2×1-reconstructed Ge(001), otherwise Cl-terminated, reaction F* + H* → HF(g) (recombinative desorption) at the two atoms of one dimer (Ge-F and Ge-H), surface cell area 2.56 nm²
functional: r2SCAN+rVV10
change in activation barrier due to zero-point energy: -0.08 eV
change in zero-point energy on reaction to the separated products: -0.01 eV

amorphous In-Zn oxide (In:Zn = 2:1), nearest metal to an H on metal at an O vacancy holding one H (charge -1; with two electrons trapped on metals)
functional: HSE06 ΔSCF on r2SCAN geometries
remark: not checked against measurements; a learned potential made the glass; without the cell's charged background, about 0.2 eV higher per unit of positive charge; most sites may ionize in a larger cell; some sites aren't minima in HSE06; some sites include a lasting rearrangement of the glass; most sites are probably less stable than at charge +1
minimum Zn 2p core-level binding-energy shift over 8 Zn sites (relative to the Zn mean in the defect-free film): -0.02 eV
ΔBE(Zn 2p) relative to the Zn mean in the defect-free film (max of 8 Zn sites): 0.41 eV

gas-phase dissociative electron attachment e⁻ + YCp2(SiH3) → YCp(SiH3)⁻ + Cp
functional: B2GP-PLYP-D3(BJ)//ωB97X-D3(BJ)
remark: not checked against measurements
thermodynamic threshold energy at 0 K: 3.97 eV

adsorbed tungsten atom on freestanding single-layer WS₂ (2H phase) under a biaxial tensile strain of 4%
functional: r2SCAN+rVV10
remark: the adatom has sunk in, nearly as a split interstitial; the same atoms are lower as another defect; such values missed their lab check
(+1/0) defect level above the top of the valence band: -0.12 eV
donor ionization energy (+1/0): 1.14 eV
charge-state transition energy E(+1/0) on the absolute vacuum scale: -5.81 eV
acceptor ionization energy (0/−1): 1.20 eV
(0/−1) defect level below the bottom of the conduction band: -0.19 eV
charge-state transition energy E(0/-1) on the absolute vacuum scale: -4.49 eV